DFT results

## PbK2O3 (No. 36), Sc atom occupying a Pb lattice site (ScPb), 1 in 6
vdW-DF-cx results
calculated HOMO-LUMO energy gap ΔEHL: 0.073 eV

## NbZrN2 (No. 186), neutral H interstitial (H_i), 32-atom cell, from the pure elements
vdW-DF2 results
remark: doubtful
formation enthalpy: 1.12 eV